Simulation summary

Compound & Space group & System & Method & Adsorption energy of whole O2 in RPBE [eV] \\
\hline
PtCu3 & Pm-3m & (111) surface & RPBE & -0.20 \\
MnP-type PtGe & Pnma & (011) surface plane & RPBE & -0.56 \\
CoPt$_{2}$Sn$_{3}$ & P6$_{3}$/mmc & (10$\bar{1}$0) surface plane & RPBE & -0.81 \\